Computed values

Q: What does DFT (PBE) give for HfZr5N6 (P-1)?
A: The electronic DOS in a window of about ±0.4 eV centered on the Fermi energy is 0.316 states/eV per atom.

Q: What does DFT (PBE) give for the (11-20) facet of AlB2P3 (P3m1, No. 156) (6.8 Å thick)?
A: The electron affinity χ is 4.68 eV.

Q: What does vdW-DF-cx give for the (001) facet of CoGa2 (P4/mmm, No. 123) (5.7 Å thick) (remark: doubtful: it includes the strain energy of another functional's geometry)?
A: The specific surface energy is 1.45 J/m^2.

Q: What does DFT (PBEsol) give for Nb2VSi6 (C222)?
A: The lattice parameter a is 4.676 angstrom, the lattice parameter b is 8.187 angstrom and the c-axis length is 6.487 angstrom.